DFT results

When tetragonal PdRb$_{2}$H$_{2}$ (space group I4/mmm) is calculated with GGA-PBEsol (remark: without LO-TO splitting), the maximum zone-center phonon frequency (no LO-TO splitting) is 1688 cm⁻¹.
We ran PET-MAD-S 1.6 (machine-learned potential) on orthorhombic Tl$_{2}$S$_{2}$Te (space group Cmc2$_{1}$) (remark: without LO-TO splitting) and found that its maximum zone-center phonon frequency (no LO-TO splitting) is 332 cm⁻¹.